Relaxed structures from a DFT study of Cl on S's site beside Cl on S's site across the layer in free-standing monolayer 2H-WS2

They can include metastable forms and reference structures, such as a clean host or a free molecule. Learned potentials proposed many of the starting structures, and made any amorphous part.

A slab (Cl2S70W36, net moment 2 μB), relaxed in HSE06:
108
Lattice="18.9535 0 0 -9.4768 16.4142 0 0 0 19" pbc="T T F"
Cl -0.008 1.836 7.865
S 3.188 1.826 7.922
S 6.325 1.822 7.943
S 9.476 1.822 7.942
S 12.627 1.824 7.943
S 15.764 1.83 7.924
S -1.599 4.576 7.93
S 1.594 4.566 7.937
S 4.744 4.561 7.943
S 7.899 4.56 7.941
S 11.053 4.561 7.941
S 14.206 4.564 7.943
S -3.163 7.3 7.943
S 0 7.286 7.948
S 3.162 7.297 7.942
S 6.319 7.296 7.942
S 9.476 7.296 7.942
S 12.633 7.297 7.942
S -4.738 10.031 7.942
S -1.578 10.03 7.941
S 1.58 10.03 7.942
S 4.739 10.031 7.942
S 7.898 10.03 7.942
S 11.056 10.03 7.941
S -6.314 12.762 7.942
S -3.157 12.765 7.941
S 0.001 12.765 7.943
S 3.159 12.766 7.942
S 6.317 12.764 7.942
S 9.478 12.763 7.944
S -7.889 15.481 7.926
S -4.742 15.504 7.949
S -1.577 15.5 7.941
S 1.58 15.501 7.941
S 4.745 15.506 7.949
S 7.899 15.489 7.936
W 3.146 0.01 9.5
W 15.806 0.017 9.5
W 4.744 2.731 9.5
W 7.901 2.737 9.5
W 11.051 2.737 9.5
W 14.207 2.735 9.5
W 1.668 2.754 9.5
W 17.281 2.777 9.5
W -0.006 5.453 9.5
W 3.162 5.474 9.5
W 6.322 5.473 9.5
W 9.476 5.472 9.5
W 12.629 5.475 9.5
W 15.789 5.477 9.5
W -1.58 8.208 9.5
W 1.58 8.207 9.5
W 4.741 8.208 9.5
W 7.898 8.207 9.5
W 11.055 8.208 9.5
W 14.211 8.21 9.5
W -6.318 10.94 9.5
W -3.157 10.942 9.5
W 0.001 10.941 9.5
W 3.159 10.942 9.5
W 6.319 10.941 9.5
W 9.477 10.94 9.5
W -7.89 13.677 9.5
W -4.735 13.675 9.5
W -1.578 13.677 9.5
W 1.581 13.678 9.5
W 4.738 13.677 9.5
W 7.895 13.676 9.5
W 9.497 16.337 9.5
W -3.154 16.411 9.5
W 0.001 16.412 9.5
W 3.157 16.412 9.5
Cl -0.008 1.836 11.135
S 3.187 1.826 11.078
S 6.325 1.822 11.057
S 9.477 1.822 11.058
S 12.627 1.824 11.057
S 15.764 1.83 11.076
S -1.599 4.576 11.07
S 1.594 4.566 11.063
S 4.744 4.561 11.057
S 7.899 4.56 11.059
S 11.053 4.561 11.059
S 14.206 4.564 11.057
S -3.163 7.3 11.058
S 0 7.286 11.052
S 3.162 7.297 11.058
S 6.319 7.296 11.058
S 9.476 7.296 11.059
S 12.633 7.297 11.059
S -4.738 10.031 11.058
S -1.578 10.03 11.059
S 1.58 10.03 11.058
S 4.739 10.031 11.058
S 7.898 10.03 11.059
S 11.056 10.03 11.059
S -6.314 12.762 11.058
S -3.157 12.765 11.059
S 0.001 12.765 11.058
S 3.159 12.766 11.058
S 6.317 12.764 11.058
S 9.478 12.763 11.056
S -7.889 15.481 11.074
S -4.742 15.504 11.051
S -1.577 15.5 11.059
S 1.58 15.501 11.059
S 4.745 15.506 11.051
S 7.899 15.489 11.064

A slab (Cl2S70W36, charge -1, net moment 1 μB), relaxed in HSE06:
108
Lattice="18.9535 0 0 -9.4768 16.4142 0 0 0 19" pbc="T T F"
Cl 0.222 1.753 7.427
S 3.221 1.83 7.834
S 6.344 1.821 7.903
S 9.493 1.822 7.941
S 1.578 4.58 7.873
S 4.758 4.575 7.892
S 7.913 4.562 7.926
S -0.017 7.262 7.947
S 3.157 7.308 7.912
S 6.323 7.307 7.924
S 9.484 7.298 7.942
S -4.738 10.024 7.949
S -1.581 10.015 7.949
S 1.576 10.028 7.937
S 4.739 10.042 7.935
S 7.896 10.037 7.939
S 11.06 10.03 7.945
S -6.328 12.771 7.93
S -3.159 12.76 7.937
S 0.005 12.764 7.942
S 6.319 12.787 7.943
S 9.474 12.761 7.937
S -4.74 15.493 7.9
S -1.57 15.498 7.93
S 12.656 1.826 7.975
S 15.856 1.852 8.047
S -1.597 4.44 8.041
S 11.068 4.559 7.956
S 14.222 4.553 7.991
S -3.156 7.267 7.969
S 12.642 7.29 7.96
S 3.168 12.778 7.951
S -7.977 15.52 7.952
S 1.597 15.507 7.956
S 4.77 15.53 7.983
S 7.943 15.571 8.008
W 1.568 2.668 9.3
W 3.152 0.024 9.428
W 4.751 2.743 9.437
W 3.168 5.467 9.442
W 6.311 0.001 9.468
W 9.476 -0.001 9.499
W 12.642 0.001 9.53
W -0.001 0.257 9.501
W 7.898 2.735 9.483
W 11.055 2.735 9.515
W 0 5.426 9.499
W 6.321 5.475 9.47
W 9.476 5.473 9.499
W 12.632 5.474 9.528
W -4.736 8.207 9.516
W -1.577 8.193 9.513
W 1.577 8.193 9.485
W 4.735 8.207 9.482
W 7.896 8.21 9.492
W 11.057 8.21 9.506
W -3.159 10.941 9.502
W 0 10.937 9.499
W 3.158 10.94 9.496
W 9.476 10.944 9.499
W -6.316 10.953 9.5
W 6.315 10.953 9.497
W -4.747 13.688 9.481
W -1.581 13.678 9.492
W 1.58 13.678 9.505
W 4.747 13.687 9.517
W 7.913 13.66 9.502
W 11.04 13.659 9.496
W 15.802 0.024 9.572
W 14.202 2.743 9.562
W 15.786 5.467 9.557
W 17.383 2.671 9.703
S 6.297 1.826 11.024
S 3.098 1.852 10.954
S 1.597 4.44 10.958
S 4.732 4.554 11.008
S 7.885 4.559 11.041
S 3.156 7.267 11.03
S 6.311 7.29 11.039
S 1.58 10.016 11.049
S 4.737 10.025 11.048
S -3.168 12.778 11.046
S -4.769 15.53 11.016
S -1.598 15.507 11.042
S 7.976 15.519 11.047
S -7.943 15.57 10.992
S 9.46 1.822 11.056
S 12.608 1.821 11.095
S -1.578 4.583 11.128
S 11.04 4.562 11.072
S 14.195 4.575 11.107
S -3.158 7.309 11.086
S 0.017 7.262 11.051
S 9.469 7.298 11.056
S 12.63 7.307 11.074
S -4.74 10.042 11.063
S -1.576 10.028 11.061
S 7.892 10.03 11.052
S 11.057 10.037 11.058
S -6.319 12.787 11.055
S -0.006 12.764 11.055
S 3.158 12.759 11.06
S 6.328 12.771 11.068
S 9.479 12.76 11.061
S 1.569 15.497 11.068
S 4.739 15.493 11.099
S 15.729 1.829 11.167
Cl -0.23 1.75 11.573

A slab (Cl2S70W36, charge -2), relaxed in HSE06:
108
Lattice="18.9535 0 0 -9.4768 16.4142 0 0 0 19" pbc="T T F"
Cl 0.108 1.866 7.42
S 3.227 1.828 7.68
S 1.611 4.605 7.691
S 4.768 4.577 7.743
S 6.345 1.821 7.759
S 9.491 1.821 7.795
S 12.648 1.815 7.812
S 7.915 4.562 7.78
S 11.066 4.558 7.803
S 14.215 4.561 7.818
S -3.152 7.276 7.793
S -0.01 7.27 7.775
S 3.168 7.316 7.761
S 6.329 7.31 7.781
S 9.486 7.302 7.797
S 12.644 7.3 7.803
S -4.734 10.032 7.798
S -1.578 10.023 7.795
S 1.58 10.033 7.787
S 4.743 10.044 7.796
S 7.9 10.042 7.802
S 11.064 10.037 7.802
S -6.327 12.781 7.788
S -3.16 12.767 7.792
S 0.005 12.767 7.798
S 3.168 12.777 7.813
S 6.316 12.784 7.81
S 9.478 12.769 7.814
S -4.755 15.503 7.767
S -1.573 15.499 7.785
S 1.595 15.504 7.813
S 4.766 15.519 7.841
S 15.835 1.829 7.863
S -1.602 4.416 7.871
S 7.926 15.546 7.869
S -8.024 15.555 7.859
W 1.602 2.727 9.146
W 6.31 0.003 9.324
W 3.144 0.054 9.294
W 4.75 2.743 9.287
W 7.899 2.736 9.337
W 0.032 5.422 9.305
W 3.171 5.473 9.288
W 6.327 5.476 9.325
W -1.575 8.19 9.347
W 1.578 8.194 9.328
W 4.739 8.207 9.338
W 7.9 8.211 9.35
W 0.001 10.937 9.35
W -4.747 13.689 9.342
W -1.581 13.68 9.348
W 9.474 -0.001 9.354
W 12.641 0.001 9.384
W 15.792 0.008 9.432
W -0.108 0.237 9.441
W 11.06 2.731 9.362
W 14.187 2.754 9.385
W 9.48 5.473 9.35
W 12.636 5.479 9.364
W 15.781 5.475 9.375
W -4.723 8.208 9.357
W 11.063 8.213 9.357
W -3.154 10.943 9.351
W 3.157 10.938 9.355
W 9.484 10.944 9.362
W -6.308 10.957 9.356
W 6.316 10.951 9.361
W 7.9 13.648 9.379
W 1.578 13.676 9.364
W 4.742 13.682 9.383
W 11.056 13.666 9.368
W 17.478 2.525 9.459
S 3.091 1.875 10.815
S 1.594 4.458 10.809
S 6.295 1.829 10.877
S 9.465 1.825 10.908
S 12.622 1.827 10.942
S -1.558 4.494 10.886
S 4.733 4.555 10.857
S 7.891 4.559 10.895
S 11.051 4.564 10.916
S 14.207 4.577 10.93
S 0.014 7.24 10.877
S -3.143 7.296 10.925
S 3.153 7.269 10.879
S 6.315 7.29 10.895
S 9.478 7.297 10.908
S 12.642 7.307 10.916
S -4.73 10.037 10.911
S -1.573 10.019 10.905
S 1.576 10.007 10.9
S 4.735 10.02 10.908
S 7.899 10.028 10.914
S 11.069 10.035 10.914
S -6.308 12.783 10.921
S -3.165 12.776 10.903
S -0.008 12.76 10.91
S 3.152 12.755 10.923
S 6.317 12.758 10.94
S 9.489 12.758 10.924
S -4.775 15.54 10.872
S -1.6 15.509 10.899
S 1.567 15.5 10.923
S -7.942 15.566 10.873
S 15.763 1.867 10.972
S 4.729 15.497 10.964
S 7.93 15.47 10.956
Cl -0.268 1.679 11.58

A slab (Cl2S70W36, charge +2), relaxed in rev-vdW-DF2:
108
Lattice="19.0394 0 0 -9.5197 16.4886 0 0 0 19" pbc="T T F"
Cl -0.001 1.833 7.897
S 3.184 1.847 7.92
S 6.352 1.835 7.923
S 9.52 1.834 7.922
S 12.687 1.835 7.922
S 15.855 1.847 7.919
S -1.605 4.583 7.92
S 1.605 4.582 7.92
S 4.771 4.586 7.921
S 7.937 4.583 7.921
S 11.103 4.583 7.921
S 14.268 4.587 7.921
S -3.179 7.332 7.923
S 0 7.315 7.928
S 3.179 7.332 7.922
S 6.351 7.33 7.921
S 9.52 7.328 7.921
S 12.689 7.33 7.921
S -4.762 10.076 7.923
S -1.587 10.073 7.924
S 1.587 10.073 7.924
S 4.762 10.075 7.922
S 7.934 10.072 7.92
S 11.106 10.072 7.921
S -6.347 12.818 7.922
S -3.177 12.826 7.924
S 0 12.825 7.924
S 3.176 12.826 7.923
S 6.346 12.818 7.921
S 9.52 12.812 7.921
S -7.94 15.556 7.919
S -4.771 15.579 7.928
S -1.589 15.575 7.924
S 1.589 15.574 7.923
S 4.772 15.579 7.927
S 7.941 15.556 7.919
W 3.151 0.013 9.5
W 6.343 0.005 9.5
W 9.52 0.002 9.499
W 12.697 0.005 9.499
W 15.889 0.013 9.499
W 1.628 2.773 9.5
W 4.769 2.754 9.5
W 7.936 2.753 9.5
W 11.104 2.753 9.499
W 14.27 2.754 9.499
W 17.41 2.773 9.5
W 0 5.47 9.5
W 3.183 5.501 9.5
W 6.354 5.5 9.5
W 9.52 5.498 9.499
W 12.686 5.5 9.499
W 15.856 5.501 9.5
W -1.59 8.239 9.5
W 1.59 8.239 9.5
W 4.766 8.244 9.499
W 7.935 8.243 9.499
W 11.104 8.243 9.499
W 14.274 8.244 9.5
W -3.176 10.991 9.5
W 0 10.989 9.499
W 3.176 10.991 9.499
W 6.35 10.988 9.499
W 9.52 10.984 9.499
W 12.69 10.988 9.5
W -4.767 13.741 9.5
W -1.589 13.742 9.499
W 1.589 13.742 9.499
W 4.766 13.741 9.499
W 7.934 13.73 9.499
W 11.105 13.73 9.499
W 9.52 16.441 9.5
Cl -0.001 1.833 11.103
S 3.184 1.846 11.081
S 6.353 1.835 11.077
S 9.52 1.833 11.076
S 12.687 1.835 11.076
S 15.855 1.846 11.08
S -1.605 4.582 11.081
S 1.605 4.582 11.08
S 4.771 4.587 11.079
S 7.937 4.583 11.078
S 11.103 4.582 11.078
S 14.268 4.586 11.078
S -3.179 7.332 11.077
S 0 7.315 11.072
S 3.179 7.332 11.077
S 6.351 7.33 11.078
S 9.52 7.328 11.078
S 12.689 7.33 11.078
S -4.762 10.076 11.077
S -1.587 10.074 11.075
S 1.587 10.073 11.075
S 4.762 10.076 11.076
S 7.934 10.072 11.078
S 11.106 10.072 11.078
S -6.347 12.818 11.077
S -3.177 12.826 11.075
S 0 12.825 11.074
S 3.176 12.826 11.075
S 6.346 12.818 11.076
S 9.519 12.812 11.078
S -7.94 15.556 11.08
S -4.771 15.579 11.072
S -1.589 15.574 11.075
S 1.589 15.574 11.075
S 4.772 15.579 11.071
S 7.941 15.555 11.079

A slab (Cl2S70W36, charge +1, net moment 1 μB), relaxed in rev-vdW-DF2:
108
Lattice="19.0394 0 0 -9.5197 16.4886 0 0 0 19" pbc="T T F"
Cl 0.001 1.831 7.858
S 3.196 1.84 7.9
S 6.353 1.834 7.924
S 9.52 1.833 7.924
S 12.686 1.834 7.924
S 15.844 1.841 7.9
S -1.609 4.572 7.927
S 1.609 4.573 7.927
S 4.77 4.585 7.923
S 7.937 4.582 7.922
S 11.102 4.582 7.922
S 14.27 4.585 7.924
S -3.178 7.329 7.923
S 0 7.307 7.932
S 3.178 7.329 7.923
S 6.35 7.33 7.924
S 9.52 7.33 7.923
S 12.689 7.33 7.924
S -4.761 10.076 7.925
S -1.587 10.071 7.925
S 1.587 10.071 7.925
S 4.761 10.076 7.925
S 7.934 10.077 7.923
S 11.106 10.077 7.923
S -6.346 12.824 7.924
S -3.175 12.825 7.925
S 0 12.822 7.926
S 3.175 12.825 7.925
S 6.346 12.824 7.924
S 9.52 12.823 7.925
S -7.936 15.566 7.918
S -4.768 15.58 7.929
S -1.588 15.573 7.925
S 1.588 15.573 7.925
S 4.768 15.58 7.93
S 7.937 15.566 7.919
W 3.159 0.022 9.5
W 6.347 0.003 9.5
W 9.52 0.001 9.5
W 12.693 0.003 9.5
W 15.882 0.023 9.5
W 1.667 2.741 9.5
W 4.764 2.747 9.5
W 14.275 2.747 9.5
W 17.372 2.741 9.501
W 7.937 2.752 9.5
W 11.103 2.752 9.5
W 0 5.462 9.5
W 3.184 5.499 9.5
W 6.354 5.498 9.5
W 9.52 5.499 9.5
W 12.685 5.498 9.5
W 15.855 5.499 9.5
W -1.588 8.237 9.5
W 1.587 8.237 9.5
W 4.764 8.244 9.5
W 7.935 8.246 9.5
W 11.105 8.246 9.5
W 14.276 8.244 9.5
W -3.174 10.991 9.5
W 0 10.988 9.5
W 3.174 10.991 9.5
W 6.349 10.992 9.5
W 9.52 10.991 9.5
W 12.691 10.992 9.5
W -7.932 13.742 9.5
W -4.762 13.742 9.5
W -1.588 13.741 9.5
W 1.588 13.741 9.5
W 4.763 13.742 9.5
W 7.932 13.741 9.5
W 9.521 16.457 9.5
Cl 0 1.831 11.142
S 3.195 1.84 11.101
S 6.353 1.834 11.076
S 9.52 1.833 11.076
S 12.686 1.834 11.076
S 15.844 1.841 11.101
S -1.609 4.573 11.074
S 1.609 4.573 11.074
S 4.77 4.585 11.077
S 7.937 4.582 11.078
S 11.102 4.582 11.078
S 14.27 4.585 11.077
S -3.178 7.329 11.077
S 0 7.307 11.069
S 3.178 7.329 11.077
S 6.35 7.33 11.077
S 9.52 7.33 11.077
S 12.689 7.33 11.077
S -4.761 10.076 11.076
S -1.587 10.071 11.075
S 1.587 10.071 11.076
S 4.761 10.076 11.076
S 7.934 10.077 11.077
S 11.106 10.077 11.077
S -6.346 12.824 11.076
S -3.175 12.825 11.076
S 0 12.822 11.075
S 3.175 12.825 11.076
S 6.346 12.823 11.077
S 9.52 12.822 11.076
S -7.936 15.566 11.082
S -4.768 15.58 11.071
S -1.588 15.573 11.076
S 1.588 15.573 11.076
S 4.768 15.58 11.071
S 7.937 15.566 11.082

A slab (Cl2S70W36), relaxed in rev-vdW-DF2:
108
Lattice="19.0394 0 0 -9.5197 16.4886 0 0 0 19" pbc="T T F"
Cl 0 1.832 7.566
S 6.34 1.834 7.92
S 9.52 1.832 7.925
S 12.699 1.834 7.921
S 3.133 1.868 7.946
S 15.906 1.868 7.947
S -1.598 4.528 7.946
S 1.598 4.528 7.946
S 4.774 4.588 7.919
S 7.936 4.58 7.924
S 11.103 4.58 7.925
S 14.266 4.588 7.92
S -3.172 7.322 7.921
S 0 7.298 7.926
S 3.172 7.322 7.921
S 6.348 7.331 7.924
S 9.52 7.328 7.925
S 12.692 7.331 7.924
S -4.76 10.076 7.925
S -1.586 10.068 7.928
S 1.586 10.068 7.929
S 4.76 10.076 7.925
S 7.931 10.074 7.925
S 11.108 10.074 7.924
S -6.352 12.829 7.92
S -3.181 12.829 7.928
S 0 12.825 7.927
S 3.181 12.829 7.929
S 6.352 12.829 7.921
S 9.52 12.808 7.92
S -7.984 15.589 7.946
S -4.786 15.588 7.926
S -1.594 15.577 7.928
S 1.595 15.577 7.929
S 4.786 15.588 7.927
S 7.984 15.589 7.947
W 3.144 0.017 9.501
W 6.331 0.007 9.5
W 9.52 0.002 9.5
W 12.709 0.007 9.501
W 15.896 0.017 9.501
W 0 0.151 9.501
W -1.456 2.673 9.501
W 1.456 2.672 9.501
W 7.93 2.746 9.5
W 11.11 2.746 9.501
W 4.774 2.772 9.5
W 14.266 2.772 9.501
W 0 5.462 9.501
W 3.201 5.496 9.501
W 6.352 5.5 9.5
W 9.52 5.496 9.5
W 12.687 5.5 9.501
W 15.838 5.496 9.501
W -4.756 8.243 9.5
W -1.585 8.228 9.5
W 1.585 8.228 9.501
W 4.756 8.243 9.5
W 7.933 8.244 9.5
W 11.106 8.244 9.5
W -6.346 10.996 9.5
W -3.175 10.991 9.5
W 0 10.989 9.5
W 3.175 10.991 9.501
W 6.346 10.996 9.501
W 9.52 10.986 9.501
W -1.59 13.742 9.5
W 1.59 13.742 9.501
W 7.947 13.716 9.501
W 11.092 13.717 9.501
W -4.773 13.751 9.5
W 4.774 13.751 9.501
S 6.34 1.834 11.08
S 9.52 1.832 11.075
S 12.699 1.834 11.081
S 3.133 1.868 11.055
S 15.906 1.868 11.056
S -1.598 4.528 11.055
S 1.598 4.527 11.055
S 4.774 4.588 11.081
S 7.936 4.58 11.076
S 11.103 4.58 11.076
S 14.266 4.588 11.082
S -3.172 7.322 11.081
S 0 7.298 11.075
S 3.172 7.322 11.081
S 6.348 7.331 11.076
S 9.52 7.328 11.076
S 12.692 7.331 11.076
S -4.76 10.076 11.075
S -1.586 10.068 11.072
S 1.586 10.068 11.072
S 4.76 10.076 11.076
S 7.931 10.074 11.076
S 11.108 10.074 11.076
S -6.351 12.829 11.08
S -3.18 12.829 11.072
S 0 12.825 11.074
S 3.18 12.829 11.073
S 6.352 12.828 11.081
S 9.52 12.808 11.082
S -7.984 15.589 11.055
S -4.786 15.588 11.075
S -1.594 15.577 11.072
S 1.594 15.577 11.072
S 4.786 15.588 11.075
S 7.985 15.589 11.056
Cl -0.001 1.832 11.434

A slab (Cl2S70W36, charge -1, net moment 1 μB), relaxed in r2SCAN+rVV10:
108
Lattice="19.0199 0 0 -9.5099 16.4717 0 0 0 19" pbc="T T F"
Cl 0.184 1.778 7.433
S 3.21 1.85 7.857
S 6.358 1.83 7.91
S 9.522 1.83 7.94
S 1.59 4.572 7.895
S 4.773 4.589 7.903
S 7.937 4.578 7.929
S -0.012 7.283 7.946
S 3.168 7.329 7.918
S 6.343 7.33 7.929
S 9.515 7.324 7.941
S -4.753 10.061 7.944
S -1.584 10.051 7.946
S 1.583 10.06 7.938
S 4.756 10.074 7.938
S 7.922 10.071 7.94
S 11.098 10.066 7.942
S -6.347 12.816 7.926
S -3.17 12.807 7.936
S 0.005 12.809 7.941
S 3.179 12.821 7.95
S 6.34 12.829 7.94
S 9.507 12.806 7.936
S -7.999 15.574 7.95
S -4.763 15.555 7.906
S -1.579 15.554 7.931
S 12.699 1.831 7.963
S 15.909 1.857 8.019
S -1.599 4.464 8.023
S 11.103 4.575 7.95
S 14.27 4.572 7.976
S -3.165 7.296 7.957
S 12.685 7.318 7.952
S 1.601 15.561 7.952
S 4.788 15.583 7.974
S 7.974 15.615 7.997
W 1.549 2.66 9.347
W 3.157 0.029 9.443
W 6.331 0.003 9.477
W 9.51 0 9.502
W 12.689 0.003 9.526
W 0.001 0.249 9.5
W 7.924 2.744 9.49
W 11.096 2.744 9.514
W 4.767 2.755 9.456
W 14.253 2.755 9.549
W 0 5.44 9.504
W 3.182 5.487 9.459
W 6.344 5.493 9.482
W 9.51 5.492 9.502
W 12.677 5.493 9.522
W 15.838 5.487 9.546
W -4.75 8.235 9.513
W -1.582 8.22 9.512
W 1.582 8.22 9.493
W 4.751 8.235 9.492
W 7.924 8.238 9.498
W 11.096 8.238 9.506
W -6.337 10.992 9.501
W -3.169 10.979 9.502
W 0 10.975 9.502
W 3.17 10.979 9.502
W 6.337 10.992 9.503
W 9.51 10.982 9.502
W -4.765 13.736 9.486
W -1.586 13.726 9.496
W 1.586 13.726 9.508
W 4.765 13.736 9.518
W 7.937 13.707 9.505
W 11.083 13.706 9.498
W 15.863 0.029 9.56
W 17.468 2.662 9.66
S 6.322 1.831 11.041
S 3.112 1.857 10.987
S 1.6 4.464 10.983
S 4.751 4.572 11.029
S 3.165 7.297 11.048
S -7.974 15.615 11.005
S -4.788 15.583 11.03
S 9.498 1.829 11.064
S 12.662 1.829 11.094
S 15.809 1.848 11.148
S -1.591 4.573 11.113
S 7.917 4.575 11.054
S 11.083 4.578 11.075
S 14.247 4.589 11.102
S -3.168 7.329 11.087
S 0.012 7.284 11.06
S 6.335 7.318 11.053
S 9.506 7.324 11.064
S 12.677 7.33 11.076
S -4.755 10.074 11.067
S -1.582 10.061 11.066
S 1.585 10.052 11.059
S 4.754 10.061 11.06
S 7.922 10.066 11.062
S 11.098 10.072 11.064
S -6.34 12.829 11.063
S -3.178 12.821 11.054
S -0.005 12.809 11.063
S 3.171 12.807 11.068
S 6.347 12.817 11.077
S 9.513 12.806 11.067
S -1.601 15.561 11.052
S 1.579 15.554 11.073
S 4.763 15.555 11.098
S 8.001 15.576 11.052
Cl -0.18 1.781 11.567

A slab (Cl2S70W36, charge -1, net moment 1 μB), relaxed in rev-vdW-DF2:
108
Lattice="19.0394 0 0 -9.5197 16.4886 0 0 0 19" pbc="T T F"
Cl 0.06 1.866 7.47
S 3.197 1.846 7.749
S 6.359 1.83 7.79
S 9.528 1.83 7.814
S 12.704 1.828 7.819
S 1.61 4.591 7.751
S 4.781 4.592 7.778
S 7.944 4.581 7.804
S 11.111 4.579 7.818
S 14.274 4.584 7.824
S -3.169 7.316 7.81
S -0.008 7.301 7.803
S 3.178 7.34 7.79
S 6.353 7.337 7.804
S 9.525 7.332 7.815
S 12.697 7.331 7.819
S -4.759 10.077 7.817
S -1.588 10.069 7.815
S 1.585 10.074 7.81
S 4.763 10.084 7.814
S 7.934 10.081 7.818
S 11.111 10.079 7.819
S -6.355 12.834 7.81
S -3.179 12.826 7.815
S 0.001 12.825 7.816
S 3.181 12.833 7.824
S 6.349 12.837 7.819
S 9.52 12.819 7.823
S -4.786 15.578 7.802
S -1.589 15.572 7.809
S 1.598 15.575 7.824
S 4.789 15.59 7.838
S 15.916 1.854 7.867
S -1.607 4.482 7.861
S -8.028 15.605 7.86
S 7.979 15.607 7.87
W 1.555 2.725 9.253
W 4.767 2.758 9.346
W 3.186 5.497 9.346
W 3.143 0.037 9.359
W 6.333 0.004 9.373
W 9.517 0 9.389
W 12.704 0.004 9.404
W 15.882 0.011 9.432
W -0.05 0.193 9.449
W -1.452 2.607 9.449
W 7.931 2.747 9.379
W 11.112 2.744 9.393
W 14.26 2.767 9.405
W 0.016 5.45 9.36
W 6.352 5.499 9.371
W 9.521 5.496 9.387
W 12.691 5.5 9.396
W 15.846 5.499 9.401
W -4.75 8.243 9.392
W -1.585 8.229 9.385
W 1.584 8.23 9.373
W 4.758 8.243 9.379
W 7.934 8.246 9.387
W 11.11 8.247 9.393
W -6.342 11.002 9.392
W -3.173 10.992 9.389
W 0 10.988 9.387
W 3.172 10.99 9.389
W 6.345 11 9.394
W 9.522 10.99 9.396
W -4.772 13.75 9.385
W -1.59 13.742 9.387
W 1.587 13.74 9.394
W 4.768 13.748 9.404
W 7.94 13.715 9.404
W 11.099 13.722 9.401
S 6.327 1.837 10.945
S 3.111 1.877 10.899
S -1.581 4.521 10.941
S 1.595 4.5 10.897
S 4.758 4.579 10.931
S 0.007 7.283 10.943
S 3.168 7.308 10.945
S -7.981 15.609 10.941
S -4.795 15.601 10.942
S 9.513 1.833 10.961
S 12.69 1.833 10.983
S 15.873 1.869 10.985
S 7.928 4.579 10.954
S 11.102 4.581 10.967
S 14.27 4.59 10.978
S -3.164 7.326 10.975
S 6.343 7.324 10.954
S 9.519 7.328 10.963
S 12.696 7.334 10.968
S -4.756 10.078 10.965
S -1.584 10.066 10.96
S 1.584 10.059 10.956
S 4.757 10.07 10.961
S 7.931 10.073 10.967
S 11.113 10.077 10.968
S -6.344 12.835 10.975
S -3.18 12.832 10.96
S -0.005 12.821 10.962
S 3.172 12.821 10.968
S 6.347 12.822 10.983
S 9.524 12.813 10.977
S -1.602 15.578 10.956
S 1.583 15.573 10.968
S 4.767 15.577 10.991
S 7.97 15.562 10.984
Cl -0.179 1.731 11.53

A slab (Cl2S70W36, charge -2), relaxed in rev-vdW-DF2:
108
Lattice="19.0394 0 0 -9.5197 16.4886 0 0 0 19" pbc="T T F"
Cl 0.253 1.778 7.347
S 3.263 1.85 7.782
S 6.381 1.83 7.876
S 9.538 1.83 7.924
S 1.593 4.588 7.855
S 4.782 4.601 7.872
S 7.949 4.586 7.908
S 11.118 4.579 7.937
S -3.165 7.293 7.945
S -0.015 7.277 7.933
S 3.171 7.341 7.894
S 6.351 7.344 7.91
S 9.525 7.337 7.925
S 12.699 7.325 7.938
S -4.756 10.068 7.925
S -1.583 10.053 7.927
S 1.584 10.068 7.92
S 4.759 10.088 7.925
S 7.929 10.094 7.926
S 11.107 10.085 7.924
S -6.352 12.832 7.896
S -3.164 12.811 7.908
S 0.01 12.816 7.924
S 3.18 12.833 7.94
S 9.512 12.843 7.928
S 6.336 12.851 7.928
S -8.024 15.602 7.93
S -4.752 15.56 7.863
S -1.569 15.564 7.904
S 1.609 15.574 7.942
S 12.713 1.828 7.96
S 15.919 1.849 8.025
S -1.608 4.424 8.042
S 14.288 4.57 7.976
S 4.794 15.602 7.983
S 7.968 15.659 8.004
W 1.608 2.63 9.28
W 3.181 0.045 9.398
W 4.78 2.751 9.428
W 3.182 5.491 9.438
W 0 0.317 9.499
W 7.934 2.747 9.48
W 11.105 2.747 9.515
W 0 5.427 9.499
W 6.352 5.501 9.471
W 9.52 5.5 9.497
W 12.688 5.501 9.524
W -4.752 8.242 9.509
W -1.583 8.225 9.511
W 1.583 8.225 9.485
W 4.752 8.242 9.486
W 7.931 8.254 9.493
W 11.108 8.254 9.501
W -6.34 11.011 9.491
W -3.168 10.987 9.494
W 0 10.981 9.498
W 3.168 10.987 9.501
W 6.34 11.011 9.503
W 9.52 11.008 9.497
W -7.925 13.736 9.488
W -4.762 13.744 9.466
W -1.585 13.736 9.485
W 1.585 13.736 9.509
W 4.762 13.744 9.528
W 7.926 13.736 9.506
W -3.176 16.487 9.454
W 0 16.484 9.497
W 3.175 16.487 9.54
W 15.859 0.045 9.598
W 14.259 2.751 9.567
W 15.858 5.491 9.558
W 17.431 2.629 9.717
S 3.121 1.849 10.972
S 6.326 1.827 11.034
S 1.608 4.424 10.956
S 4.752 4.57 11.019
S -4.794 15.602 11.012
S -7.968 15.658 10.993
S 9.501 1.83 11.07
S 12.657 1.83 11.118
S -1.593 4.588 11.142
S 7.922 4.579 11.057
S 11.09 4.586 11.087
S 14.257 4.601 11.123
S -3.171 7.341 11.102
S 0.016 7.278 11.064
S 3.165 7.293 11.051
S 6.341 7.325 11.057
S 9.515 7.337 11.069
S 12.688 7.344 11.084
S -4.76 10.088 11.07
S -1.584 10.068 11.075
S 1.583 10.054 11.068
S 4.757 10.068 11.07
S 7.933 10.085 11.07
S 11.111 10.094 11.068
S -3.18 12.833 11.055
S -0.01 12.817 11.071
S 3.165 12.811 11.086
S 6.352 12.832 11.098
S 9.528 12.843 11.066
S -6.336 12.851 11.066
S -1.609 15.574 11.052
S 1.569 15.564 11.09
S 4.751 15.56 11.132
S 8.023 15.6 11.066
S 15.775 1.849 11.213
Cl -0.256 1.777 11.653
